Computed values

CaSmAl$_{4}$ [F$\bar{4}$3m, cubic]
functional: r2SCAN
coherence length without defects in r2SCAN: 1098 nm
London penetration depth without defects in r2SCAN: 60 nm
product of λ and the phonons' mean square energy in r2SCAN: 220 meV²
logarithmic mean energy of the phonons that couple in r2SCAN: 19.0 meV

ThSbTe [P4/nmm]
functional: r2SCAN
coherence length without defects in r2SCAN: 6044 nm
London penetration depth without defects in r2SCAN: 56 nm
product of λ and the phonons' mean square energy: 53.8 meV²
logarithmic mean energy of the phonons that couple in r2SCAN: 10.7 meV